Simulation summary

adsorbed cyclo-CH(O)CHCHCHCH on the (111) surface of iridium was studied in rev-vdW-DF2, where its nearest-neighbour O_ads–Ir_surf distance equals 1.99 angstrom, its nearest-neighbour C_ads–Ir_surf distance equals 2.10 angstrom, its d_O–C of the adsorbed species equals 1.40 angstrom and its longest C-C bond length in the adsorbate equals 1.55 angstrom.